Q: What does PBEsol give for Ta3Te4 [P63/m] (remark: without LO-TO splitting)?
A: The highest phonon wavenumber at q = 0 (without LO–TO splitting) is 207 cm⁻¹.